{"compound": "BePd on GaN(10-10)", "method": "r2SCAN with HSE06 band edges", "remark": "this method failed its lab check", "φBn [eV]": 1.13, "φBp [eV]": 2.02}
{"compound": "I4/mcm CoSn2 (101) deposited on P-3m1 AgScSe2 (10-10)", "method": "r2SCAN+rVV10 with HSE06 band edges", "remark": "this method failed a lab check: a barrier's change between two metals on one substrate", "φBn [eV]": 0.42, "φBp [eV]": 0.93}
{"compound": "P63/mmc Be(10-11) on C2/m CuNbO3(110)", "method": "r2SCAN+rVV10 with HSE06 band edges", "remark": "this method failed a lab check: a barrier's change between two metals on one substrate", "φBn [eV]": 0.45, "φBp [eV]": 1.79}
{"compound": "Pt2Ga3 contact to AlGaSb2 (110)", "method": "r2SCAN with HSE06 band edges", "remark": "this method failed its lab check", "φBn [eV]": 0.51, "φBp [eV]": 0.34}
{"compound": "anatase-structured TiO2 (101) with a Pb (111) overlayer", "method": "r2SCAN+rVV10 with HSE06 band edges", "φBn [eV]": 0.24}
{"compound": "TiSi contact to N-terminated diamond (001)", "method": "r2SCAN with HSE06 band edges", "remark": "this method failed its lab check", "φBn [eV]": 3.85, "φBp [eV]": 1.45}
{"compound": "ScP contact to Si (110)", "method": "r2SCAN with HSE06 band edges", "remark": "this method failed its lab check", "φBn [eV]": 0.67, "φBp [eV]": 0.45}
{"compound": "Sr-ended SrHfO3 (010) with a Cr (110) overlayer", "method": "r2SCAN+rVV10 with HSE06 band edges", "φBn [eV]": 1.91}
{"compound": "NiSi2 (111)/monolayer InSe contact", "method": "r2SCAN+rVV10 with HSE06 band edges", "remark": "this method failed a lab check: a barrier's change between two contacts, against spectra", "φBn [eV]": 0.50, "φBp [eV]": 1.912}
{"compound": "P63/mmc V2AlC (0001) deposited on Fm-3m HgF2 (111)", "method": "r2SCAN+rVV10 with HSE06 band edges", "remark": "this method failed a lab check: a barrier's change between two metals on one substrate", "φBn [eV]": -0.24, "φBp [eV]": 2.73}
{"compound": "Fm-3m TiN (100) deposited on I41/amd ZrSiO4 (110)", "method": "r2SCAN+rVV10 with HSE06 band edges", "remark": "this method failed a lab check: a barrier's change between two metals on one substrate", "φBn [eV]": 1.26, "φBp [eV]": 5.23}
{"compound": "P6/mmm MgB2 (0001) deposited on R-3 In6WO12 (0001)", "method": "r2SCAN+rVV10 with HSE06 band edges", "remark": "this method failed a lab check: a barrier's change between two metals on one substrate", "φBn [eV]": 0.12, "φBp [eV]": 3.60}